Calculated properties

We ran r2SCAN meta-GGA on Ir4Si4Sr3 in I-43m and found that its quadrupole coupling size (Ir) is 109 MHz and its highest NQR line (Ir) is 54.4 MHz.
We ran r2SCAN meta-GGA on Os2PrSi2 in I4/mmm and found that its field gradient Vzz (Os) is 18.9 ×10²¹ V/m², its field gradient's asymmetry (Os) is 0.00, its quadrupole coupling size (Os) is 393 MHz and its highest NQR line (Os) is 197 MHz.